Computed values

compound  case  method  remark  result
ZrO2:Sc (Pca2₁, 6.25% cation-site substitution, 1.56% of O sites vacant for charge balance)  (111) film at +1% biaxial strain, one quasi-random Zr30Sc2O63 cell, uniform polarization reversal through the tetragonal structure  LDA  not checked against measurements  energy barrier for polarization reversal 25.7 meV per formula unit; energy of the switched state relative to the initial state, with the dopant sites unchanged 5.4 meV per formula unit; c-axis spontaneous polarization, half the polarization change on switching 49.8 μC cm⁻²
polar orthorhombic (Pca21) HfO2 with Si on 6.25% of the cation sites  (001) film at 0% biaxial strain, one quasi-random Hf30Si2O64 cell, uniform polarization reversal through the tetragonal structure  PBEsol  not checked against measurements; the tetragonal structure is distorted  energy barrier for polarization reversal 38.7 meV per formula unit; energy of the switched state relative to the initial state, with the dopant sites unchanged 16.1 meV per formula unit; c-axis spontaneous polarization, half the polarization change on switching 42.5 μC cm⁻²
HfO2 (Pca2₁)  (101) film at -2% biaxial strain, uniform polarization reversal through the tetragonal structure  r2SCAN  not checked against measurements  energy barrier for polarization reversal 84.1 meV per formula unit; c-axis spontaneous polarization, half the polarization change on switching 55.9 μC cm⁻²
Hf0.5Zr0.5O2:Sr (Pca2₁, 3.12% cation-site substitution, 1.56% of O sites vacant for charge balance)  stress-free, one quasi-random Zr16Hf15SrO63 cell, uniform polarization reversal with the polar and spacer layers swapping roles  PBEsol  not checked against measurements  energy barrier for polarization reversal 53.9 meV per formula unit; energy of the switched state relative to the initial state, with the dopant sites unchanged 19.5 meV per formula unit; c-axis spontaneous polarization, half the polarization change on switching 49.5 μC cm⁻²
wurtzite AlN with Dy on 33.3% of the cation sites  stress-free, one quasi-random Al32Dy16N48 cell, lowest unconstrained path found for polarization reversal in 48 formula units  PBEsol  not checked against measurements  energy barrier for polarization reversal 34.0 meV per formula unit
polar orthorhombic (Pca21) Hf0.5Zr0.5O2 with Ce on 6.25% of the cation sites  (111) film at 0% biaxial strain, one quasi-random Hf15Zr15Ce2O64 cell, uniform polarization reversal with oxygen crossing the cation planes, through Pbcm  HSE06 on r2SCAN+rVV10 geometries  not checked against measurements  energy barrier for polarization reversal 179.6 meV per formula unit
polar orthorhombic (Pca21) ZrO2 with Y on 6.25% of the cation sites and compensating vacancies on 1.56% of the O sites  (001) film at -1% biaxial strain, one quasi-random Zr30Y2O63 cell, lowest unconstrained path found for polarization reversal in 32 formula units  r2SCAN+rVV10  not checked against measurements  energy barrier for polarization reversal 26.7 meV per formula unit
Hf0.5Zr0.5O2:Sr (Pca2₁, 6.25% cation-site substitution, 3.12% of O sites vacant for charge balance)  stress-free, one quasi-random Hf15Zr15Sr2O62 cell, uniform polarization reversal with oxygen crossing the cation planes, through Pbcm  LDA  not checked against measurements  energy barrier for polarization reversal 130.6 meV per formula unit; energy of the switched state relative to the initial state, with the dopant sites unchanged 0.4 meV per formula unit; c-axis spontaneous polarization, half the polarization change on switching 62.5 μC cm⁻²
wurtzite-structure GaN with 8.33% of its cation sites occupied by Lu  (0001) film at +3% biaxial strain, one quasi-random Ga44Lu4N48 cell, lowest unconstrained path found for polarization reversal in 48 formula units  LDA  not checked against measurements  energy barrier for polarization reversal 91.8 meV per formula unit
ZrO2:Ca (Pca2₁, 3.12% cation-site substitution, 1.56% of O sites vacant for charge balance)  (111) film at 0% biaxial strain, one quasi-random Zr31CaO63 cell, lowest unconstrained path found for polarization reversal in 32 formula units  HSE06 on r2SCAN+rVV10 geometries  not checked against measurements  energy barrier for polarization reversal 27.2 meV per formula unit
Hf0.5Zr0.5O2 (Pca2₁)  (111) film at +2% biaxial strain, one quasi-random Hf16Zr16O64 cell, uniform polarization reversal through the tetragonal structure  r2SCAN+rVV10  not checked against measurements  energy barrier for polarization reversal 47.2 meV per formula unit; c-axis spontaneous polarization, half the polarization change on switching 48.2 μC cm⁻²; spontaneous polarisation normal to the film surface, P_s,⊥ 27.5 μC cm⁻²
wurtzite-structure GaN with 41.7% of its cation sites occupied by Sc  (0001) film at +1% biaxial strain, one quasi-random Ga28Sc20N48 cell, lowest unconstrained path found for polarization reversal in 48 formula units  HSE06 on r2SCAN+rVV10 geometries  not checked against measurements  energy barrier for polarization reversal 65.8 meV per formula unit
wurtzite Zn0.67Mg0.33O:Ge with 2.08% cation-site substitution and 2.08% of cation sites vacant for charge compensation  stress-free, one quasi-random Zn30Mg16GeO48 cell, uniform polarization reversal through the layered hexagonal structure  r2SCAN  not checked against measurements  energy barrier for polarization reversal 46.0 meV per formula unit; energy of the switched state relative to the initial state, with the dopant sites unchanged 4.7 meV per formula unit; c-axis spontaneous polarization, half the polarization change on switching 80.4 μC cm⁻²
P6_3mc GaN  (0001) film at -1% biaxial strain, lowest unconstrained path found for polarization reversal in 48 formula units  r2SCAN  not checked against measurements  energy barrier for polarization reversal 127.6 meV per formula unit
polar orthorhombic (Pca21) HfO2 with Ti on 6.25% of the cation sites  (001) film at -2% biaxial strain, one quasi-random Hf30Ti2O64 cell, uniform polarization reversal with oxygen crossing the cation planes, through Pbcm  LDA  not checked against measurements  energy barrier for polarization reversal 127.6 meV per formula unit; energy of the switched state relative to the initial state, with the dopant sites unchanged 0.2 meV per formula unit; c-axis spontaneous polarization, half the polarization change on switching 66.6 μC cm⁻²
polar orthorhombic (Pca21) ZrO2 with Y on 6.25% of the cation sites and Ta on 6.25% of the cation sites  (001) film at 0% biaxial strain, one quasi-random Zr28Y2Ta2O64 cell, uniform polarization reversal with oxygen crossing the cation planes, through Pbcm  HSE06 on r2SCAN+rVV10 geometries  not checked against measurements  energy barrier for polarization reversal 163.4 meV per formula unit